Simulation summary

Compound, Space group, Case, Functional, Remark, Result
monoclinic HfO2, P21/c, "Y on Hf's site next to a vacancy of O, on the O site with 3 Hf neighbours at a mean 2.08 Å, net spin 1 μB at charge 0 and 0 μB at charge -1", DD-r2SCAN, the host also self-traps holes; such values missed their lab check, emission width at 0 K (hole capture at charge -1) 0.49 eV
HfZrO4, Pc, "oxygen divacancy, Hf2Zr1-coordinated O site (⟨d⟩ 2.11 Å) and Hf2Zr2-coordinated O site (⟨d⟩ 2.19 Å), net magnetization 1 μB at charge +3, 0 μB at charge +2, charge +3 in a metastable form", HSE06 hybrid DFT, one charge is never the lowest (negative U); the pair isn't bound at some charges; such values missed their lab check, emission width at 0 K (electron capture at charge +3) 0.48 eV
diamond cubic Si, Fd-3m, "complex formed by a chlorine interstitial defect and an arsenic substitutional, net spin moment: 1 μB for charge +1, 0 μB for charge 0, metastable defect configuration for charge +1", DD-r2SCAN, it has rearranged away from the named sites; one charge is never the lowest (negative U); such values missed their lab check, emission width at 0 K (electron capture at charge +1) 0.15 eV
4H-SiC, P63mc, "P on C's site next to Ti on Si's site, on the quasi-cubic site of C and the quasi-cubic site of Si, net spin 0 μB at charge +1 and 1 μB at charge 0", HISS, such values missed their lab check, emission width at 0 K (electron capture at charge +1) 0.42 eV; emission width at 0 K (hole capture at charge 0) 0.41 eV